Calculated properties

[r2SCAN+rVV10] Ag2Br6Ce (space group P-31m): magnetic moment per atom = 0.00 μ_B/atom
[optB86b-vdW] LaPRu2Si (space group I4mm): magnetic moment per atom = 0.00 μ_B/atom
[r2SCAN] Co3SiTi2 (space group R-3m): magnetic moment per atom = 0.00 μ_B/atom
[PBEsol] LiYZn2 (space group Fm-3m): magnetic moment per atom = 0.00 μ_B/atom
[r2SCAN+rVV10] KMo3Te9 (space group Cm): magnetic moment per atom = 0.00 μ_B/atom
[r2SCAN+rVV10] Be2Ni2Y (space group I4/mmm): magnetic moment per atom = 0.00 μ_B/atom
[r2SCAN+rVV10] Be2(BO3)(OH)·H2O (space group P1): magnetic moment per atom = 0.00 μ_B/atom
[r2SCAN+rVV10] Cl6KLaPb (space group P-6): magnetic moment per atom = 0.00 μ_B/atom
[r2SCAN+D4] BrF8N (space group I-4): magnetic moment per atom = 0.00 μ_B/atom
[r2SCAN] ordered Ba0.25Sr0.75TiO3 (space group P4/mmm): magnetic moment per atom = 0.00 μ_B/atom
[r2SCAN+U] CrO3Tl (space group Pnma): magnetic moment per atom = 0.00 μ_B/atom
[HSE06] CdO6SiTe (space group P312): magnetic moment per atom = 0.00 μ_B/atom